Calculated properties

ZnInGaO4 in R3m, Al on Ga's site, ordered model, neutral by DFT-r2SCAN → displacement of Al from the lattice site 0.01 Å
CH adsorbed on Ir(111) precovered with 5.8 CH per nm², 1.03 nm² cell by optB88-vdW//rev-vdW-DF2 (remark: the same calculation in rev-vdW-DF2 missed its lab check on clean surfaces) → formation energy (against CH4(g) and H2(g)) 0.88 eV, change in adsorption energy from the clean surface (positive if weaker) 0.39 eV
non-centrosymmetric orthorhombic ZrO$_{2}$ (Pca2_1) with a cation-site Y fraction of 12.5%, a compensating O-site vacancy fraction of 3.12% and dopant clustering on adjacent sites, zero stress, Zr$_{28}$Y$_{4}$O$_{62}$ supercell, single domain, axis 1 ∥ long axis, axis 3 ∥ P (fluorite reference) by DFT-r2SCAN (remark: not checked against measurements; the polar phase is strongly distorted) → elastic constant C11 317 GPa, elastic constant C22 388 GPa, elastic constant C33 387 GPa, elastic constant C23 134 GPa, elastic constant C13 103 GPa, elastic constant C12 127 GPa
diamond cubic Si in Fd-3m, substitutional cobalt (CoSi), net magnetization 1 μB (q = 0), 2 μB (q = -1) by HISS (remark: may be a broken-symmetry spin state; this method missed its lab check) → transition level above valence band (0/-1) 0.67 eV, transition level below conduction band (0/-1) 0.75 eV; vs lab value: Si (Fd-3m): defect level above the valence band 0.39 eV (for Co, acceptor), defect level below the conduction band 0.53 eV (for Co, acceptor, atomic configuration uncertain, Hall effect or DLTS)